DFT results

Calculations on the (10-1) face of K-Au-Hg compound K2AuHg (space group P21/m) with the study of adsorption in HSE06+D4 (starting from r2SCAN's structures) yield a H adsorption energy (HSE06+D4) of 0.13 eV.